- Mn2P2Zr (space group I4/mmm): LDA density of states within about 0.2 eV of the Fermi level 0.824 states/eV per atom
- Cu4MnSe4 (space group I-42m), (001) facet, 5.6 Å thick film: optPBE-vdW density of states within about 0.2 eV of the Fermi level 0.592 states/eV per atom, spin polarisation near the Fermi level 88.75 %, largest spin moment on one atom 3.281 μB
- Ba4Mg3 (space group I4/mmm): v2-sregTM density of states within about 0.2 eV of the Fermi level 0.892 states/eV per atom
- V3Au2 (space group I4/mmm), (110) surface, 4.3 Å film: TM density of states within about 0.2 eV of the Fermi level 0.936 states/eV per atom
- Au4Bi3Sn2 (space group C2/m), (001) facet, 8.1 Å thick film: r²SCAN+SOC (remark: doubtful) density of states within about 0.2 eV of the Fermi level 0.443 states/eV per atom
- La2CuZnSi2 (space group P-6m2), (11-20) surface, 6.2 Å film: AM05 density of states within about 0.2 eV of the Fermi level 0.771 states/eV per atom
- Al5MnRh6 (space group Cmmm), (010) facet, 18.9 Å thick film: LDA density of states within about 0.2 eV of the Fermi level 0.346 states/eV per atom, spin polarisation near the Fermi level 17.36 %, largest spin moment on one atom 3.686 μB
- InMg2Ni3 (space group P63/mmc), (11-20) facet, 7.6 Å thick film: HSE12s density of states within about 0.2 eV of the Fermi level 0.343 states/eV per atom
- FeS6Ta2 (space group C2/m), isolated sheet, 1-layer slab: r²SCAN density of states within about 0.2 eV of the Fermi level 0.158 states/eV per atom, spin polarisation near the Fermi level -13.96 %, largest spin moment on one atom 2.498 μB
- Sr2N2Cl (space group C2/c): HSE06 density of states within about 0.2 eV of the Fermi level 0.145 states/eV per atom
- HfInSe2 (space group R3m), (11-20) facet, 7.2 Å thick film: PBEsol density of states within about 0.2 eV of the Fermi level 0.494 states/eV per atom
- L12 Cu3Pt, (111) facet, 8.5 Å thick film: PBEsol (remark: doubtful) density of states within about 0.2 eV of the Fermi level 0.389 states/eV per atom